Simulation summary

crystal & symmetry & case & method & remark & specific surface energy [J/m2] \\
\hline
ordered Mg$_{1.5}$Zn$_{1.5}$Ga & Cmcm & (110) surface, 7.7 Å slab & PET-OMAD-S (machine-learned potential) & doubtful: the cell, or its vacuum, may be too small for this result & 0.71 \\
GaRbP & C2/m & (010) surface, 9.9 Å slab & rMS-RPBEl & doubtful: it includes the strain energy of another functional's geometry & 0.22 \\